Simulation summary

At the r2SCAN+SOC level, Zr substituting for Bi (site 1 of 2) in rhombohedral BaBiO3 in R-3 (1 in 8) (remark: doubtful: it includes the strain energy of another functional's geometry) shows a substitutional energy of -8.01 eV.
At the DFT (r2SCAN) level, V_Sr^{0} (9-fold site) in Mn2Sr3O7 in I4/mmm, No. 139 (48-site supercell) (remark: not the ground state) shows a total spin magnetic moment of the cell of 25.97 μ_B and a max. atomic spin moment m_s of 2.532 μ_B.
According to hybrid DFT (HSE06), Y8GeAs4S3 in R-3m has a near-Fermi-level density of states (DOS, window half-width ≈ 0.4 eV) of 0.199 states/eV per atom.
According to DFT (PBEsol), CuFeO3 in R-3, No. 148 (remark: not the ground state; doubtful: the moment doesn't fit the electron count, so bands are partly filled on this k-mesh) has a max. atomic spin moment m_s of 1.800 μ_B.